Computed values

Sr2ScPO6 [Fm-3m]
functional: HSE06 hybrid DFT
calculated bandgap: 5.64 eV

CsKAgSb [P21/m]
functional: vdW-DF-cx
electron effective mass m*: 0.38 m₀

CdAgPt2In2 [P-4m2]
functional: BEEF-vdW
atomic volume: 22.8 Å³/atom

ZrTe2S6 [C2/m], (001)-plane biaxial strain: -2%
functional: r2SCAN+D3(BJ)
remark: without LO-TO splitting
highest-frequency Γ mode without LO–TO splitting: 318 cm-1

Zn2SbTe [Amm2], constrained to the Cu2SbTe lattice
functional: HSE06 hybrid DFT
average DOS within approximately ±0.2 eV of the Fermi level: 0.396 states/eV per atom
mean magnitude of the group velocity on the Fermi surface: 6.762 10⁵ m/s

CaCdAgIn [F-43m]
functional: r2SCAN+SOC
atomic volume: 22.5 Å³/atom

Ga2Al2N3P [P3m1], (0001) in-plane biaxial strain of +1.6%, no out-of-plane cell relaxation
functional: r2SCAN meta-GGA
lowest zone-center optical phonon frequency (negative if imaginary): 81.61 cm-1

Sr4Rh4PbSi3 [I4mm]
functional: r2SCAN+SOC
calculated bandgap: 0.00 eV